Computed values

formula	system	theory	remark	shortest adsorbate–surface In–O distance (In of the adsorbate, O of the surface) [Å]	height of the precursor In atom above the topmost heavy atom of the undisturbed layer [Å]	net Bader charge of the adsorbed molecule [e]
a-SiO₂ (4.1 OH/nm²)	(cyclopentadienyl)indium adsorbed on a full inhibitor layer of (dimethylamino)trimethylsilane (bound by SiMe3(NMe2) + H* → SiC3H9* + C2H7N; 2.8 per nm²), less one molecule per cell,, 1.45 nm² cell	r²SCAN+rVV10	one patch of a glass that a learned potential made; the slab has a lower form	3.32	0.5	0.03